Computed values

Compound	System	Method	Remark	Energy barrier to migration along [310] [eV]	Excess migration barrier over bulk for the easiest direction [eV]	Migration barrier in the easiest direction minus the bulk's, plus the segregation energy [eV]
diffusion of the interstitial H along the Σ5 (001) twist grain boundary in diamond-cubic Si	charge 0	PBEsol	not checked against measurements; a lower path may exist	0.49	0.26	-0.28